Computed values

## Rb3Au3PbTe (R3m)
r²SCAN+rVV10 results
net moment: 0.00 μB/atom

## Na2TcF6 (P42/mnm)
r²SCAN results
net moment: 0.33 μB/atom

## GaSbO3 (R-3)
r²SCAN+rVV10 results
net moment: 0.00 μB/atom

## Cs2CuAuCl6 (I4/mmm)
HSEsol results
net moment: 0.00 μB/atom

## BaCaSi (Pnma)
GGA-PBE results
net moment: 0.00 μB/atom

## SrRh2Si2 (I4/mmm)
r²SCAN results
net moment: 0.00 μB/atom

## Cs2PtS2 (Immm)
r²SCAN+rVV10 results
net moment: 0.00 μB/atom

## Tm2Si2O7 (C2/m)
GGA-PBE results
remark: 4f moments left out
net moment: 0.00 μB/atom

## Na3Li2Co3N3 (P-62m)
r²SCAN results
net moment: 0.00 μB/atom

## V2WCl7 (Cm)
r²SCAN+U results
net moment: 0.00 μB/atom

## MoMnOsGa (I-4m2)
r²SCAN results
net moment: 0.00 μB/atom

## YMn2Co2 (I4/mmm)
GGA-PBE results
net moment: 0.00 μB/atom

## NaLa2TaO6 (R-3)
r²SCANh results
net moment: 0.00 μB/atom

## Pd5CuBi2 (Pmma)
r²SCAN results
net moment: 0.00 μB/atom

## Rb2Pt3Te4 (Fmmm)
r²SCAN results
net moment: 0.00 μB/atom

## ThUTe (P4mm)
r²SCAN+rVV10 results
net moment: 0.01 μB/atom

## chalcopyrite zinc germanium nitride
HSEsol results
net moment: 0.00 μB/atom

## Ge2HF7 (R3m)
rev-vdW-DF2 results
net moment: 0.00 μB/atom

## LiCuW4O12 (Immm)
r²SCAN results
net moment: 0.00 μB/atom

## NaHfI5 (P-1)
r²SCAN results
net moment: 0.00 μB/atom

## double perovskite Sr2InReO6
r²SCAN results
net moment: 0.20 μB/atom

## HfSe3 (hafnium triselenide) (P21/m)
r²SCAN+D3 results
net moment: 0.00 μB/atom

## Na2BaSnS4 (I-42d)
r²SCAN+rVV10 results
net moment: 0.00 μB/atom

## GdSc2UO6 (Pmc21)
r²SCAN+U results
net moment: 0.00 μB/atom

## CaMg4O5 (R-3m)
r²SCAN results
net moment: 0.00 μB/atom

## AuRh(CN)2 (Cmmm)
r²SCAN results
remark: the magnetic order is undecided
net moment: 0.00 μB/atom

## Ba6GeN3 (P63/m)
r²SCAN results
net moment: 0.00 μB/atom

## Y2ZnGe (I-4m2)
BEEF-vdW results
net moment: 0.13 μB/atom

## Li5PrO4 (C2/m)
r²SCAN results
remark: 4f moments left out
net moment: 0.00 μB/atom

## Sr2HfSiO6 (Fm-3m)
r²SCAN results
net moment: 0.00 μB/atom

## MgGeF6 (magnesium hexafluorogermanate) (R-3)
r²SCAN results
net moment: 0.00 μB/atom

## CaNiSi2 (Cmcm)
r²SCAN results
net moment: 0.00 μB/atom